Computed values

According to r2SCAN on r2SCAN+rVV10 geometries, the reaction Si-O + HCl → Si-Cl + H-O of one molecule with one Si-O bond in amorphous SiO2 of ordinary density, built by bond switching (at the bond with the lowest transition state found) (remark: barely checked against measurements; the glass is a bond-switching model; probably about 0.2 eV too low, to judge by coupled cluster on molecules; the attacked bond doesn't fully break) has an activation energy relative to the molecule's lowest-energy state next to the bond of 0.60 eV.

According to rev-vdW-DF2//r2SCAN+rVV10, the reaction NH2* + H2O2 → OOH* + NH3 (surface group's replacement) on AlN(10-10) with every surface Al capped by one NH2 and every surface N by one H (cell area 0.93 nm²) (remark: not checked against measurements; other bonds change too) has a barrier height ΔE‡ referenced to the adsorbed reactant state of 0.72 eV, an E_TS relative to the separated reactants of -0.04 eV and a reverse barrier from an intermediate of 0.17 eV.

At the HSE06-D3(BJ)//r2SCAN+rVV10 level, the etch step (*N)2(*NH)SiF + HCl(g) → (*N)(*NH)SiClF + *NH (HCl breaking the Si-N back bond (to *N)) on β-Si3N4(0001) with 6.0 F and 6.0 NH per nm² (1.50 nm² cell) (remark: r2SCAN+rVV10 missed its lab check on barriers; a higher saddle may lie on the way; the saddle covers only a later part of the step) shows a ΔE‡ relative to the adsorbed reactants of 1.74 eV, a barrier height relative to the separated reactants of 1.46 eV and an overall reaction barrier, taken as the greatest climb from any state to one after it of 1.74 eV.

According to ωB97M-V//r2SCAN+rVV10, the reaction Ge-H* + ZnEt2 → Ge-ZnEt* + C2H6 (ligand exchange on a hydrogen-ended surface) on Ge(111), with one H on each top Ge atom (1.25 nm² cell) (remark: not checked against measurements) has a forward reaction barrier from the adsorbed state of 1.39 eV, a transition state energy with respect to the isolated reactants of 0.94 eV, an E_a,rev (from adsorbed products) of 2.42 eV and an energetic span of the reaction path, desorption included (largest rise from any state to a later one) of 1.39 eV.